| Crystal | Space group | Theory | Remark | Heat of formation [eV per atom] | expt. |
|---|---|---|---|---|---|
| cubic Pt3InC | Pm-3m | HSE | - | 0.10 | - |
| rhombohedral MgGeO3 (magnesium metagermanate) | R32 | PBEsol+D3(BJ) | doubtful: it includes the strain energy of another functional's geometry | -2.23 | MgGeO3 (phase not stated): formation enthalpy -2.5046 eV/atom (298 K) |
| orthorhombic CaLaPdZn | Amm2 | MACE-MPA-0 (machine-learned potential) | - | -0.55 | - |
| orthorhombic Eu2BiSb2 | Immm | r²SCAN | - | -0.96 | - |
| orthorhombic ordered Cd0.5Mg0.5S0.25Te0.5Se0.25 | Amm2 | GGA-PBEsol | - | -0.75 | - |
| tetragonal Cs2Na2SeIBr | I4mm | GGA-PBEsol | - | -1.38 | - |
| trigonal LiInSb | P-3m1 | GGA-PBEsol | - | -0.30 | - |
| orthorhombic Ti5Ir | Cmmm | r²SCAN | - | -0.36 | - |
| FeB-type HfSi | Pnma | OFR2 | - | -0.82 | formation enthalpy -142 kJ/mol, or -0.737 eV/atom (298 K) |
| tetragonal MoPb2 | I4/mcm | GGA-PBEsol | - | 0.36 | - |
| hexagonal NaGaGe | P63/mmc | HSE | - | -0.17 | - |
| tetragonal HfRhPtIn | I-4m2 | r²SCAN | - | -0.87 | - |
| monoclinic CsCdInBr2Cl4 | C2 | GGA-PBEsol | - | -1.34 | - |
| rhombohedral AlSiP | R3m | revTPSS | doubtful: it includes the strain energy of another functional's geometry | -0.34 | - |
| orthorhombic TiNb | Cmmm | r²SCAN-L | - | 0.09 | - |
| MgBe2As2 | P-3m1 | r²SCAN | - | -0.45 | - |
| orthorhombic Fe2CoPd | Cmmm | PET-OMat-S (machine-learned potential) | - | 0.04 | - |
| tetragonal Zr3ScAg4 | I4mm | MACE-MPA-0 (machine-learned potential) | - | -0.14 | - |
| GeSi11 | P-4m2 | r²SCAN | - | 0.00 | - |
| Sc3InAl2N6 | P-3m1 | LAK | doubtful: it includes the strain energy of another functional's geometry | -1.38 | - |
| PtPdZn | I4mm | r²SCAN | - | -0.46 | - |
| tetragonal CaRuNiGa2 | I-4m2 | AM05 | - | -0.35 | - |
| HfPt2Ag | I4/mmm | BEEF-vdW | doubtful: it includes the strain energy of another functional's geometry | -0.72 | - |
| Sr2YScPt4Zn2 | C222 | LDA | - | -0.85 | - |